| Formula | Symmetry | Case | Method | Result |
|---|---|---|---|---|
| VMn₂GaO₆ | R3, rhombohedral | +0.8% (0001) biaxial strain | HSE06 hybrid DFT | highest spin moment of any atom 4.256 μ_B |
| ScPt₂Hg | P4/mmm, tetragonal | - | r2SCAN meta-GGA | average volume per atom 17.4 Å³/atom |